DFT results

At the r2SCAN level, the recoil ejection of S from the surface of S-substituted reconstructed clean monoclinic HfO2(001), with 0.9 S per nm² on O sites (topmost S, bonded to 3 Hf atoms of the slab, initial velocity along the outward normal, 1.06 nm² supercell, T = 0 K) shows a mean length of its S-Hf bonds to the surface before the kick of 2.71 Å, a Bader partial charge on the recoil sulfur atom before it is kicked of -1.22 e and an average Bader charge on the bonded Hf neighbours prior to recoil of 2.52 e.